DFT results

transition-state theory on r²SCAN+rVV10 run on amorphous SiO2 with 4.1 OH per 100 Å² of surface, reaction Ru(tmm)(CO)3 → Ru(tmm)(CO)2* + CO (Ru(tmm)(CO)3 = tricarbonyl(trimethylenemethane)ruthenium) at a full inhibitor layer of trimethoxy(phenyl)silane (bound by SiPh(OMe)3 + H* → SiC8H11O2* + CH4O; 2.1 per nm²), 1.45 nm² cell, gas at 10 Pa (remark: not checked against measurements; one patch of a glass that a learned potential made; the slab has a lower form; with estimated vibrations) finished: log10 of the prefactor of the reaction from the adsorbed state in s⁻¹ (250 °C) = 11.9, log10 of the rate constant of the reaction from the adsorbed state in s⁻¹ (250 °C) = -11.1
transition-state theory on r²SCAN+rVV10 run on bare (110) face of tungsten, reaction HfCl4 → HfCl3* + Cl* at a full inhibitor layer of butylamine (bound by BuNH2 → C4H10N* + ½ H2; 6.1 per nm²), less one molecule per cell,, 1.48 nm² cell, gas at 10 Pa (remark: not checked against measurements; from a constrained structure, not a true saddle; the inhibitors move aside, over an unknown barrier; the top may be a constrained point on the way into the layer; with estimated vibrations) finished: log10 of the prefactor of the reaction from the adsorbed state in s⁻¹ (250 °C) = 12.1, log10 of the rate constant of the reaction from the adsorbed state in s⁻¹ (250 °C) = -7.6
transition-state theory on r²SCAN+rVV10 run on clean (100) surface of TiN, reaction [C6H5N]H* + MoF6 → [C6H5N]MoF5* + HF at a full inhibitor layer of aniline (bound by aniline → C6H6N* + ½ H2; 4.5 per nm²), less one molecule per cell,, 1.78 nm² cell, gas at 10 Pa (remark: not checked against measurements; from a constrained structure, not a true saddle; the adsorbed precursor is ionized, so this holds only at about one per cell; the top may be a constrained point on the way into the layer; with estimated vibrations) finished: log10 of the prefactor of the reaction from the adsorbed state in s⁻¹ (400 °C) = 12.2, log10 of the rate constant of the reaction from the adsorbed state in s⁻¹ (400 °C) = 9.2
transition-state theory on r²SCAN+rVV10 run on bare Ru(0001), reaction Ru(C6H6)(chd) → Ru(chd)* + C6H6* (Ru(C6H6)(chd) = (benzene)(1,3-cyclohexadiene)ruthenium) at a full inhibitor layer of (dimethylamino)trimethylsilane (bound by SiMe3(NMe2) → SiC5H14N* + ½ H2; 1.9 per nm²), 1.57 nm² cell, gas at 10 Pa (remark: not checked against measurements; from a constrained structure, not a true saddle; the inhibitors move aside, over an unknown barrier; the top may be a constrained point on the way into the layer; with estimated vibrations) finished: log10 of the prefactor of the reaction from the adsorbed state in s⁻¹ (250 °C) = 12.9, log10 of the rate constant of the reaction from the adsorbed state in s⁻¹ (250 °C) = 8.6
transition-state theory on r²SCAN+rVV10 run on monoclinic ZrO2(-111), hydroxylated (4.5 bridging OH per nm²), reaction Ru(tmm)(CO)3 → Ru(tmm)(CO)2* + CO (Ru(tmm)(CO)3 = tricarbonyl(trimethylenemethane)ruthenium) at a full inhibitor layer of butylphosphonic acid (bound by BuPO3H2 + OH* → PC4H10O3* + H2O; 4.5 per nm²), 1.33 nm² cell, gas at 10 Pa (remark: not checked against measurements; a surface atom is drawn up, over an unknown barrier; from a constrained structure, not a true saddle; the reference layer relaxed to a lower form; with estimated vibrations) finished: log10 of the prefactor of the reaction from the adsorbed state in s⁻¹ (250 °C) = 12.9, log10 of the rate constant of the reaction from the adsorbed state in s⁻¹ (250 °C) = -68.3
transition-state theory on r²SCAN+rVV10 run on amorphous Si3N4 with surface densities of 4.3 NH2 and 4.3 NH per nm², reaction [C2H3O2]* + HfCp(OMe)3 → OMe* + [C2H3O2]Hf(C5H5)(OMe)2 (HfCp(OMe)3 = (cyclopentadienyl)trimethoxohafnium) at a full inhibitor layer of acetic acid (bound by AcOH + NH2* → C2H3O2* + NH3; 4.3 per nm²), 1.16 nm² cell, gas at 10 Pa (remark: not checked against measurements; a higher saddle may lie on the way; from a constrained structure, not a true saddle; its edge-sharing tetrahedra may be unusually reactive; one patch of a glass that a learned potential made; the slab has a lower form; with estimated vibrations) finished: log10 of the prefactor of the reaction from the adsorbed state in s⁻¹ (250 °C) = 13.1, log10 of the rate constant of the reaction from the adsorbed state in s⁻¹ (250 °C) = -0.5
transition-state theory on r²SCAN+rVV10 run on amorphous TiO2 with 4.1 OH per 100 Å² of surface, reaction O-[C5H13O2Si]* + MoO2Cl2 → O-MoOCl2(O[C5H13O2Si])* at a full inhibitor layer of trimethoxy(propyl)silane (bound by Si(nPr)(OMe)3 + H* → SiC5H13O2* + CH4O; 2.0 per nm²), less one molecule per cell,, 1.46 nm² cell, gas at 10 Pa (remark: not checked against measurements; from a constrained structure, not a true saddle; one patch of a glass that a learned potential made; with estimated vibrations) finished: log10 of the prefactor of the reaction from the adsorbed state in s⁻¹ (400 °C) = 13.2, log10 of the rate constant of the reaction from the adsorbed state in s⁻¹ (400 °C) = 5.0
transition-state theory on r²SCAN+rVV10 run on a-MoO3 surface (4.1 OH nm⁻²) representing the native oxide of molybdenum, reaction O-[C3H9Si]* + MoO2Cl2 → O-MoOCl2(O[C3H9Si])* at a full inhibitor layer of (dimethylamino)trimethylsilane (bound by SiMe3(NMe2) + H* → SiC3H9* + C2H7N; 2.7 per nm²), 1.46 nm² cell, gas at 10 Pa (remark: not checked against measurements; from a constrained structure, not a true saddle; one patch of a glass that a learned potential made; with estimated vibrations) finished: log10 of the prefactor of the reaction from the adsorbed state in s⁻¹ (400 °C) = 13.2, log10 of the rate constant of the reaction from the adsorbed state in s⁻¹ (400 °C) = 5.9
transition-state theory on r²SCAN+rVV10 run on amorphous Al2O3 with 7.2 OH per 100 Å² of surface, reaction [CHO2]* + MoCl5 → Cl* + [CHO2]MoCl4* at a full inhibitor layer of HCOOH (bound by HCOOH + OH* → CHO2* + H2O; 4.5 per nm²), less one molecule per cell,, 1.11 nm² cell, gas at 10 Pa (remark: not checked against measurements; one patch of a glass that a learned potential made; the slab has a lower form; with estimated vibrations) finished: log10 of the prefactor of the reaction from the adsorbed state in s⁻¹ (400 °C) = 13.2, log10 of the rate constant of the reaction from the adsorbed state in s⁻¹ (400 °C) = 1.4
transition-state theory on r²SCAN+rVV10 run on amorphous HfO2 with 6.7 OH per 100 Å² of surface, reaction O-H* + Hf(MeCp)2Me(OMe) → O-Hf(MeCp)2Me* + MeOH (Hf(MeCp)2Me(OMe) = methoxo(methyl)bis(methylcyclopentadienyl)hafnium) at a full inhibitor layer of aniline (bound by aniline + OH* → C6H6N* + H2O; 4.2 per nm²), 1.19 nm² cell, gas at 10 Pa (remark: not checked against measurements; a surface atom is drawn up, over an unknown barrier; from a constrained structure, not a true saddle; one patch of a glass that a learned potential made; with estimated vibrations) finished: log10 of the prefactor of the reaction from the adsorbed state in s⁻¹ (250 °C) = 10.8, log10 of the rate constant of the reaction from the adsorbed state in s⁻¹ (250 °C) = -25.4
transition-state theory on r²SCAN+rVV10 run on bare (111) face of copper, reaction [Cl]* + Hf(NMe2)4 → NMe2* + [Cl]Hf(NMe2)3 (Hf(NMe2)4 = tetrakis(dimethylamido)hafnium) at a full inhibitor layer of trichloro(propyl)silane (bound by Si(nPr)Cl3 → SiC3H7Cl2* + Cl*; 2.0 per nm²), 1.48 nm² cell, gas at 10 Pa (remark: not checked against measurements; from a constrained structure, not a true saddle; with estimated vibrations) finished: log10 of the prefactor of the reaction from the adsorbed state in s⁻¹ (250 °C) = 9.9, log10 of the rate constant of the reaction from the adsorbed state in s⁻¹ (250 °C) = 0.0
transition-state theory on r²SCAN+rVV10 run on model native oxide of Cu: Cu2O(100), bridging OH coverage 5.6 per nm², reaction O-H* + MoCp2H2 → O-MoH(C5H5)2* + H2 (MoCp2H2 = bis(cyclopentadienyl)dihydridomolybdenum), 1.43 nm² cell, gas at 10 Pa (remark: this method missed its lab check on sticking probabilities; a higher saddle may lie on the way; an unconfirmed saddle; with estimated vibrations) finished: log10 of the prefactor of the reaction from the adsorbed state in s⁻¹ (250 °C) = 12.3, log10 of the rate constant of the reaction from the adsorbed state in s⁻¹ (250 °C) = -8.4
transition-state theory on r²SCAN+rVV10 run on H-passivated Si(100)-2×1 with each dimer atom bonded to one H, reaction Si-H* + Hf(NMe2)4 → Si-NMe2* + HfH(NMe2)3 (Hf(NMe2)4 = tetrakis(dimethylamido)hafnium) at a full inhibitor layer of butylphosphonic acid (bound by BuPO3H2 + H* → PC4H10O3* + H2; 5.1 per nm²), less one molecule per cell,, 1.18 nm² cell, gas at 10 Pa (remark: not checked against measurements; a structure isn't fully relaxed; a surface atom is drawn up, over an unknown barrier; from a constrained structure, not a true saddle; other bonds change too; with estimated vibrations) finished: log10 of the prefactor of the reaction from the adsorbed state in s⁻¹ (250 °C) = 9.2, log10 of the rate constant of the reaction from the adsorbed state in s⁻¹ (250 °C) = -34.0
transition-state theory on r²SCAN+rVV10 run on bare (110) face of molybdenum, reaction Mo(NtBu)2(NMe2)2 → Mo(NtBu)(NMe2)2* + NtBu* (Mo(NtBu)2(NMe2)2 = bis(tert-butylimido)bis(dimethylamido)molybdenum) at a full inhibitor layer of 3-hexyne (bound by hexyne → C6H9* + ½ H2; 3.3 per nm²), 1.54 nm² cell, gas at 10 Pa (remark: not checked against measurements; from a constrained structure, not a true saddle; its electronic state is in doubt; with estimated vibrations) finished: log10 of the prefactor of the reaction from the adsorbed state in s⁻¹ (250 °C) = 9.5, log10 of the rate constant of the reaction from the adsorbed state in s⁻¹ (250 °C) = -48.9
transition-state theory on r²SCAN+rVV10 run on a-Si2N2O (NH2: 1.7 nm⁻², OH: 3.4 nm⁻², NH: 3.4 nm⁻²), reaction O-H* + HfCl4 → O-HfCl3* + HCl at a full inhibitor layer of (dimethylamino)trimethylsilane (bound by SiMe3(NMe2) + H* → SiC3H9* + C2H7N; 2.5 per nm²), 1.18 nm² cell, gas at 10 Pa (remark: not checked against measurements; from a constrained structure, not a true saddle; its edge-sharing tetrahedra may be unusually reactive; one patch of a glass that a learned potential made; the slab has a lower form; with estimated vibrations) finished: log10 of the prefactor of the reaction from the adsorbed state in s⁻¹ (250 °C) = 13.1, log10 of the rate constant of the reaction from the adsorbed state in s⁻¹ (250 °C) = -7.9